formula & symmetry & theory & volume [Å³/atom] \\
\hline
Mg2Pd2Ga & Immm & HSE06 hybrid DFT & 17.5 \\